Calculated properties

Within r2SCAN+rVV10, Li2Tl3InBr6 (C2/m) is found to have a me* of 0.48 m_0.